Simulation summary

| Compound | Space group | System | Functional | Remark | Result |
|---|---|---|---|---|---|
| gaseous Co(allyl)(CO)⁺ | - | doublet, cation of: (allyl)(carbonyl)cobalt | B2GP-PLYP-D3(BJ)//ωB97X-D3(BJ) | - | electronic energy of the quartet relative to the doublet 0.23 eV |
| monoclinic hafnium oxide | P2_1/c | carbon–nitrogen complex (CO–NO), charge 0, spin 1/2, on the O site with 4 Hf at a mean 2.20 Å and the O site with 3 Hf at a mean 2.08 Å, about C1 symmetry, nucleus: Hf with 5 O at 2.02 to 2.40 Å, 1 N at 2.09 Å and 1 C at 2.17 Å, 2.17 Å from the atom with the most spin | DFT-HSE06 | this charge is never the stable one | net spin on the atom (in its Voronoi cell) 0.006 electrons; net d spin on the atom (in its PAW sphere) 0.002 electrons |
| melt-quenched TaN film of about 5 Å thickness between two fcc Ir(111) crystals | - | energetically lowest of 3 small configurations, bottom layer first, close-packed directions parallel, twinned leads | r2SCAN + Landauer transport | this method missed its lab check on sharp joins of pure metals; a learned potential made the glass | specific resistance 5.84 fΩ m²; mean electron reflection probability 91.7 %; Landauer conductance per area 0.1571 ×10¹⁵ S/m² |
| amorphous In-Zn oxide (In:Zn = 1:3) | - | Zn atom (bonded to 4 O; 3.05 Å from the defect) at interstitial H (charge -1; as H on metal; nearest metals Zn at 1.7 Å, Zn at 1.8 Å, Zn at 2.5 Å, Zn at 2.6 Å and Zn at 3.0 Å) | DFT-r2SCAN | not checked against measurements; a learned potential made the glass; usually not the lowest form at this charge; includes a lasting rearrangement of the glass; without the cell's charged background, about 0.2 eV higher per unit of positive charge; with the core hole its sign may differ | initial-state Zn 1s binding-energy shift (relative to its element's mean in the defect-free film) -0.16 eV; initial-state Zn 1s binding-energy shift (relative to the same atom without the defect) 0.11 eV |
| low quartz (silica) | - | oxygen interstitial (O_i), total spin moment of 0 μB in the 0 charge state and 1 μB in the -1 charge state | DD-r2SCAN | a lower electronic state was found; one vibration describes it poorly; from an extrapolated curve; such barriers missed their lab check, and real ones can be far lower | Marcus capture barrier (electron capture at charge 0) 0.01 eV; Marcus capture barrier (hole capture at charge -1) 0.02 eV |
| isolated neutral As–Rh diatomic system | - | lowest state found, E(AB) − E(A) − E(B) | scalar-relativistic PBE0 | not checked against measurements | interaction energy (0.3 Å apart) 9231.5 eV; interaction energy (0.35 Å apart) 6155.8 eV; interaction energy (0.4 Å apart) 4299.4 eV; interaction energy (0.45 Å apart) 3110.7 eV; interaction energy (0.5 Å apart) 2218.7 eV; interaction energy (0.6 Å apart) 1179.7 eV |
| bare W(110) | - | reaction [C2H3O2]* + AlMe3 → Me* + [C2H3O2]AlMe2* (AlMe3 = trimethylaluminium) at a full inhibitor layer of acetic acid (bound by AcOH → C2H3O2* + ½ H2; 7.4 per nm²), 1.48 nm² cell | rev-vdW-DF2//r2SCAN+rVV10 | not checked against measurements | reaction energy (from the separated reactants to the adsorbed products) 0.80 eV |
| pristine (0001) face of the α polymorph of Al2O3 | - | ordered monolayer of the alcohol C8H18O (R-OH → RO* + H*, R = octyl, H* on a surface anion), grafting density 2.56 molecules/nm², 1 per simulation cell | rev-vdW-DF2 | this kind of calculation missed its lab check; such tilts were far too large | tilt of the tails from the surface normal 63 degrees |